First-principles data

Calculations on SiCl₂I₂* dissociation to SiCl₂I* + I* on the NiSi(111) surface exposing both Ni and Si with optB88-vdW//rev-vdW-DF2 (remark: not checked against measurements) yield an energy change of the surface reaction, each species adsorbed on its own of -1.71 eV.

Calculations on the reaction O-H* + ZrCl4 → O-ZrCl3* + HCl (first ligand exchange) on hydroxylated α-Al₂O₃(0001) with 15.3 bridging OH/nm² (1.37 nm² cell) with HSE06-D3(BJ)//r2SCAN+rVV10 (remark: not checked against measurements) yield a precursor-state adsorption energy before reaction (negative = bound) of -2.97 eV and an energy change from the separated reactants to the separated products, at the energetically preferred site found of -2.11 eV.

Calculations on Ru(Me-amd)2(CO)2 adsorbed on Ru(0001) precovered with 5.0 H per nm² (1.59 nm² cell, Me-amd: N,N'-dimethylacetamidinate) with rev-vdW-DF2 (remark: this method missed its lab check on clean surfaces; the search may have missed a lower arrangement of the layer) yield an adsorption energy (negative values indicate binding) of -3.62 eV and a change in adsorption energy relative to the clean surface (positive = weaker binding) of 0.02 eV.

With ωB97M-V/C-PCM//B3LYP-D4, we obtain for the attack of HF(aq) that breaks the Si–N bond of Si(NH₂)₃-N(SiH₃)₂ (a cluster representing silicon nitride) (3 further explicit waters, etchant at 1 mol/L, associative path) (remark: this method missed its lab check; probably overstates the barrier, as another protonated group would leave first; ωB97M-V's Si-N barriers are far below those from measured etch rates) a Gibbs free energy barrier at 25 °C (largest rise from the reactants or any preceding minimum, including off-path minima) of 77.1 kJ/mol and a log10(k_Eyring/s⁻¹) per bond at 25 °C with 1 mol/L etchant of -0.7.